DFT results

Q: What does RPBE ΔSCF on r2SCAN+rVV10 geometries give for an F atom (bonded to 3 Rh of the surface) of the adsorbed product of the step WF6 → WF5* + F* on bare Rh(111) slab (adsorbed at an areal density of 1.01/nm²) (remark: its lab check passed, but had no case like this; the product may have lower forms)?
A: The F 1s BE (vs. E_F, one-point calibration to experiment) is 682.65 eV.

Task: estimate the PBEsol ΔSCF on r2SCAN+rVV10 geometries result for a surface F atom (bonded to Zn, and to Ga of the adsorbate; 0.3 Å below the adsorbate-free surface's top heavy atom) beside reacted GaMe3 (split into C2H6Ga (on F and O) and CH3 (on Zn)) on fluorinated wurtzite ZnO(10-10), with 11.9 F per nm² (coverage 0.75 per nm²) (remark: its lab check passed, but had no case like this; the surface is metastable, as it has a lower form; other products may be lower).
Answer: F 1s BE (vs. E_vac of the adsorbate-free surface, one-point calibration to experiment) 691.17 eV

Task: estimate the HSE06 ΔSCF result for an added F atom (bonded to 1 Si at 1.61 Å; 0.7 Å into the amorphous SiO2 from the interface) at a Si dangling bond (backed by three Si, a model of the Pb1 centre) with added F (charge 0; at the interface) in a stack of nitrided SiO2 on Si(001) (remark: atoms' shifts narrowly missed their lab check; one small model of the interface).
Answer: F 1s BE (vs. Si VBM, calibrated to one measured peak) 685.04 eV

Q: What does PBEsol ΔSCF on r2SCAN+rVV10 geometries give for a surface F atom (bonded to Hf, and to Al of the adsorbate; 0.1 Å above the adsorbate-free surface's top heavy atom) beside intact adsorbed AlMe3 on fluorinated monoclinic HfO2(-111), with 18.3 F per nm² (coverage 0.76 per nm²) (remark: its lab check passed, but had no case like this; the surface is metastable, as it has a lower form; partly dissociated, with a bond stretched by over 18%; at best metastable, as a reacted form is lower; a bond of the surface opens)?
A: The F 1s BE (vs. E_vac of the adsorbate-free surface, one-point calibration to experiment) is 692.95 eV.

Task: estimate the PBEsol ΔSCF on r2SCAN+rVV10 geometries result for an F atom (in CF; bonded to C) of reacted CF2 (split into CHFO (with OH from the slab, with no bond to the surface) and F (on Mg)) on OH-terminated MgO(111) with a bridging OH density of 13.1 nm⁻² (adsorbed at an areal density of 1.09/nm²) (remark: its lab check passed, but had no case like this; other products may be lower; less sure, as electrons probably drifted into a level that the hole pulls down).
Answer: F 1s BE (vs. E_vac of the adsorbate-free surface, one-point calibration to experiment) 691.02 eV

Q: What does HSE06 ΔSCF on r2SCAN+rVV10 geometries give for an F atom (bonded to Si of the surface; one of 3 alike) of reacted NF3 (split into N (on N) and 3 × F (on Si)) on adsorbate-free β-Si3N4(0001) (adsorbed at an areal density of 0.67/nm²) (remark: its lab check passed, but had no case like this; the surface is metastable, as it has a lower form; other products may be lower)?
A: The F 1s BE (vs. E_vac of the adsorbate-free surface, one-point calibration to experiment) is 691.43 eV.

Task: estimate the r2SCAN ΔSCF on r2SCAN+rVV10 geometries result for an F atom (bonded to As of the surface) of reacted ClF3 (split into Cl (on As), F (on As) and 2 × F (on Ga)) on bare (110) face of GaAs (adsorbed at an areal density of 0.74/nm²) (remark: its lab check passed, but had no case like this; other products may be lower).
Answer: F 1s BE (vs. E_vac of the adsorbate-free surface, one-point calibration to experiment) 689.17 eV

Q: What does PBEsol ΔSCF on r2SCAN+rVV10 geometries give for an F atom (bonded to Si, and to Zr of the surface; one of 2 alike) of intact adsorbed SiF4 on hydroxylated m-ZrO2(-111) slab with 4.5 bridge-bonded OH per nm² of surface (adsorbed at an areal density of 0.75/nm²) (remark: its lab check passed, but had no case like this; a bond of the surface opens)?
A: The F 1s BE (vs. E_vac of the adsorbate-free surface, one-point calibration to experiment) is 690.13 eV.

Q: What does HSE06 ΔSCF on r2SCAN+rVV10 geometries give for an F atom (bonded to C; F-C 1.35 Å) of intact adsorbed hexafluorobutadiene on a-Al2O3 (7.2 F/nm²) (adsorbed at an areal density of 0.90/nm²) (remark: its lab check passed, but had no case like this; one small patch, and a learned potential made the glass; the surface is metastable, as it has a lower form)?
A: The F 1s BE (vs. E_vac of the adsorbate-free surface, one-point calibration to experiment) is 693.93 eV.

Task: estimate the r2SCAN ΔSCF on HSE06 geometries result for an added F atom (bonded to 1 Zr at 2.07 Å and 1 Hf at 2.08 Å with an angle of 116°; 0.2 Å into the orthorhombic Hf0.5Zr0.5O2 from the interface) at an O vacancy with added 2 F (charge +1; spin moment 1 μB; at the interface) in a stack of o-phase Hf0.5Zr0.5O2(100) on an amorphous SiO2 layer (remark: atoms' shifts narrowly missed their lab check; one small model of the interface; the alloy is an ordered stand-in; the mean of any spin-split line).
Answer: core-level F 1s binding energy (from the valence band maximum of orthorhombic Hf0.5Zr0.5O2, calibrated to one measured line) 683.30 eV

Q: What does r2SCAN ΔSCF on r2SCAN+rVV10 geometries give for an F atom (bonded to Mo, and to Ga of the surface; F-Mo 2.11 Å, F-surface Ga 2.04 Å; one of 2 alike) of intact adsorbed MoF6 on bare (10-10) face of GaN (adsorbed at an areal density of 1.01/nm²) (remark: its lab check passed, but had no case like this)?
A: The F 1s BE (vs. E_vac of the adsorbate-free surface, one-point calibration to experiment) is 689.55 eV.

Q: What does r2SCAN ΔSCF on r2SCAN+rVV10 geometries give for a surface F atom (bonded to Si of the adsorbate; 0.2 Å above the adsorbate-free surface's top heavy atom) beside reacted Si(OEt)4 (split into C6H15FO3Si (with F from the slab, with no bond to the surface) and C2H5O (on Si)) on Si(100)-(2×1), with one F on each dimer atom (coverage 0.85 per nm²) (remark: its lab check passed, but had no case like this; other products may be lower)?
A: The F 1s BE (vs. E_vac of the adsorbate-free surface, one-point calibration to experiment) is 691.68 eV.

Task: estimate the HSE06 ΔSCF on r2SCAN+rVV10 geometries result for an F atom (bonded to C; F-C 1.34 Å; one of 6 alike) of intact adsorbed octafluorocyclobutane on bare (10-10) face of AlN (adsorbed at an areal density of 1.08/nm²) (remark: its lab check passed, but had no case like this; less sure, as electrons probably drifted into a level that the hole pulls down).
Answer: F 1s BE (vs. E_vac of the adsorbate-free surface, one-point calibration to experiment) 694.25 eV

Q: What does PBEsol ΔSCF on HSE06 geometries give for an added F atom (bonded to 2 In at 2.25 to 2.37 Å with an angle of 102°; 1.9 Å into the amorphous InGaZnO4 from the interface) at an O vacancy with added F (charge +1; 1.9 Å into the amorphous InGaZnO4 from the interface) in a stack of amorphous SiO2 on amorphous InGaZnO4 (model 2) (remark: atoms' shifts narrowly missed their lab check; one small model of the interface)?
A: The F 1s peak position (binding energy, amorphous InGaZnO4 VBM at zero, calibrated to one experimental peak) is 683.46 eV.

Q: What does RPBE ΔSCF on r2SCAN+rVV10 geometries give for an F atom (bonded to B, and to Ta of the surface; one of 2 alike) of intact adsorbed BF3 on bare, distorted (100) surface of cubic TaN (adsorbed at an areal density of 0.65/nm²) (remark: its lab check passed, but had no case like this; the thin slab distorts; the surface is metastable, as it has a lower form; the slab is probably too thin, so it may be 0.4 eV off)?
A: The F 1s BE (vs. E_F, one-point calibration to experiment) is 686.91 eV.

Task: estimate the r2SCAN ΔSCF on r2SCAN+rVV10 geometries result for an F atom (in ClF; bonded to Cl) of reacted ClF3 (split into ClF (on Pt) and 2 × F (on Pt)) on bare Pt(111) slab (adsorbed at an areal density of 0.94/nm²) (remark: its lab check passed, but had no case like this; other products may be lower).
Answer: F 1s BE (vs. E_F, one-point calibration to experiment) 683.12 eV

Task: estimate the PBEsol ΔSCF on r2SCAN+rVV10 geometries result for an F atom (in F5Mo; bonded to Mo) of the adsorbed product of the step MoF6 → MoF5* + F* on bare Cu(111) (coverage 1.14 per nm²) (remark: its lab check passed, but had no case like this; may be in another magnetic state; the product may have lower forms).
Answer: F 1s BE (vs. E_F, one-point calibration to experiment) 683.50 eV

Task: estimate the PBEsol ΔSCF on r2SCAN+rVV10 geometries result for an F atom (bonded to 2 Ti of the surface) of reacted NF3 (split into NO (with O from the slab, with no bond to the surface) and 3 × F (on Ti)) on anatase TiO2(001) hydroxylated to 4.7 terminal OH groups/nm² (adsorbed at an areal density of 0.78/nm²) (remark: its lab check passed, but had no case like this; the real surface's full reconstruction is left out; other products may be lower).
Answer: F 1s BE (vs. E_vac of the adsorbate-free surface, one-point calibration to experiment) 690.38 eV

Q: What does r2SCAN ΔSCF on r2SCAN+rVV10 geometries give for an F atom (bonded to 2 Al of the surface; one of 2 alike) of reacted ClF3 (split into Cl (on Al) and 3 × F (on Al)) on bare Al(111) (coverage 0.91 per nm²) (remark: its lab check passed, but had no case like this; other products may be lower)?
A: The F 1s BE (vs. E_F, one-point calibration to experiment) is 685.60 eV.